HSE06 hybrid DFT gives BiFeO3 (BFO) [Pm] (remark: not the ground state) a calculated band-gap energy of 2.8 eV.
TASK predicts that CuNa2PS4 [I-4] has an electron effective mass m* of 2.25 m_e.
optB86b-vdW predicts that skippenite (Bi2Se2Te) ([1-100], [11-20] shear strain component = +3.6%) has an E_strain of 3.375 meV per atom and a shear component of the stress tensor of 0.979 GPa.
HSEsol gives antiperovskite AlCGd3 ((001) plane strained biaxially by -2.4%) a calculated band-gap energy of 0.0 eV.
DFT (PBEsol) predicts that ordered Mg0.5Zn0.5O [Cmmm] has a volume per atom of 12 Å³/atom.
DFT (PBEsol) predicts that GaIn5N6 [C222] has a polycrystalline shear modulus in the Voigt-Reuss-Hill approximation of 58.53 GPa, a VRH Young's modulus of 154.5 GPa, a Poisson's ratio νH in the Hill approximation of 0.320, a calculated Vickers hardness (empirical relation) of 8.839 GPa, a polycrystalline P-wave velocity of 5.681 km s⁻¹ and a polycrystalline transverse sound velocity of 2.926 km s⁻¹.
r2SCAN meta-GGA predicts that K2CaCdSb2 [P-4m2] (-1.2% uniaxial strain along [100]) has a min. optical phonon freq. at Γ (imag. as negative) of 71.73 cm⁻¹.
r²SCAN+SOC predicts that ordered CaS0.25Se0.75 [Pmmm] has a calculated band-gap energy of 2.4 eV.
DFT-LDA predicts that Al3InP2Sb2 [Cm] has a min. optical phonon freq. at Γ (imag. as negative) of 44.75 cm⁻¹.
r2SCAN meta-GGA predicts that Sr6Al4As5P3 [P1] has an E_form of -1.2 eV atom⁻¹.
DFT (PBEsol) predicts that Sr2Co3Ge [R-3m] has a calculated band-gap energy of 0.0 eV.
LDA+U predicts that AgEuFTe [P4/nmm] (keeping the EuAgSeF lattice) has a net magnetic moment μ of 1.8 μB/atom.
WC predicts that Al3Ir2NiTi3 [P-62m] ((0001) plane strained biaxially by +1.5%) has an electronic DOS in a window of about ±0.2 eV centered on the Fermi energy of 0.424 states/eV per atom.
MN12-L gives CaCd2La [Fm-3m] a calculated band-gap energy of 0.0 eV.
r2SCAN meta-GGA gives GeO2 (germanium oxide) [Ima2] (uniaxial [100] strain of +2%) a lattice constant c of 5.067 angstrom, a crystallographic density Dx of 3.043 g/cm³ and an average strain perpendicular to the loading direction of -1.439 %. As measured, unstrained GeO2 (phase not stated) has a density of 4.28 g/cm³.
DFT (PBEsol) predicts that CNNbTi [Pmma] (remark: without LO-TO splitting) has a maximum zone-center phonon frequency (no LO-TO splitting) of 773 cm⁻¹.
r2SCAN meta-GGA predicts that RhSn2 [Fm-3m] ((001) plane strained biaxially by -1%) has an electronic DOS in a window of about ±0.2 eV centered on the Fermi energy of 0.356 states/eV per atom, an average Fermi velocity of 8.967 10⁵ m/s, an E_strain of 1.871 meV per atom and an average in-plane stress (tensile positive) of -1.510 GPa.
HSE06 hybrid DFT predicts that La3Zn [P4/mmm] has a calculated band-gap energy of 0.0 eV.
rVV10 predicts that TaCdI4 [C2/m] (remark: doubtful: the cells may be in different spin or electronic states, so their differences needn't come from the stated change; without LO-TO splitting) has a maximum zone-center phonon frequency (no LO-TO splitting) of 159 cm⁻¹.
r2SCAN meta-GGA predicts that CaCoH6Li [F-43m] ((110) plane strained biaxially by -2%) has a crystallographic density Dx of 2.480 g/cm³, an average nearest-neighbor distance of 1.700 angstrom, a shortest center-to-vertex distance in the Ca coordination polyhedron of 2.345 angstrom, a maximum distance from Ca to its first-shell neighbors of 2.425 angstrom and a strain component in the direction normal to (110) of 1.513 %.
rVV10 predicts that S8SnTa2W [P3m1] (keeping the Ta2WSnSe8 lattice) (remark: without LO-TO splitting) has a maximum zone-center phonon frequency (no LO-TO splitting) of 377 cm⁻¹.
HSE06 hybrid DFT gives Hf2Nb5S12Ta [P1] a largest normal-mode wavenumber at the simulation cell's Brillouin-zone center of 432.0 cm⁻¹.
r2SCAN meta-GGA gives Cu3In2PdZr2 [P-4m2] a volume per atom of 17 Å³/atom.
DFT (PBEsol) gives ScZr3 [P-6m2] an elastic Debye temperature θD of 314.1 K.